AlB5N3P3 in Cm, N(P)^{×} (site 2 of 3), 36-atom cell | HSE06@PBE | calculated widest gap near the Fermi level: 1.797 eV | calculated gap between filled and empty levels: 1.797 eV